Calculations on diffusion of the Ti vacancy along the Σ17 (410)[001] symmetric tilt grain boundary in rock-salt TiN with RPBE (remark: not checked against measurements) yield an energy of the defect at the boundary minus that of the same defect in bulk TiN of -0.54 eV.